Simulation summary

Q: What does r²SCAN give for MgCdZn4O6 (space group No. 10)?
A: The heat of formation is -1.71 eV per atom.